formula  system  functional  remark  result
tBuOH adsorbed on bare Co(0001)  molecular adsorption, coverage 1.19 nm⁻²  r²SCAN+rVV10  -  shortest bond from adsorbate O to surface Co 2.14 Å; largest change in C-O bond length on adsorption 0.032 Å; largest change in C-C bond length on adsorption -0.011 Å
adsorbed O3 on clean CoSi2(111) with a Si–Co–Si triple layer as the outermost layer  molecular adsorption, coverage 0.91 nm⁻²  r²SCAN+rVV10  at best metastable, as a reacted form is lower in r2SCAN+rVV10  shortest bond from adsorbate O to surface Co 2.00 Å; shortest bond from adsorbate O to surface Si 1.77 Å; largest change in O-O bond length on adsorption 0.232 Å